Calculated properties

compound; symmetry; theory; bulk modulus [GPa]
orthorhombic NaAuSe; No. 67; MACE-MPA-0 (machine-learned potential); 24
hexagonal TaMoN2; No. 187; PET-OMat-S (machine-learned potential); 353